Computed values

B1 MgO, nearest-neighbor F_O–B_Mg pair, spin-1/2 center with charge +1, near-Cs symmetry / HSE06 hybrid DFT / total boron spin population: 0.64 electrons / total fluorine spin population: 0.05 electrons / total magnesium spin population: 0.05 electrons / total oxygen spin population: 0.26 electrons